Simulation summary

Compound, Symmetry, Case, Theory, Remark, C_Q(⁶⁹Ga) [MHz], Atomic spin population (Voronoi partitioning) [electrons]
wurtzite GaN, P63mc, "interstitial Ru, charge +1, spin 1/2, about Cs symmetry, nucleus: Ga with 4 N at 1.84 to 2.14 Å and 1 Ru at 2.28 Å, 2.28 Å from the atom with the most spin, mean of 2 alike", PBEsol on HSE06 geometries, this charge is never the stable one, -68.3, 0.005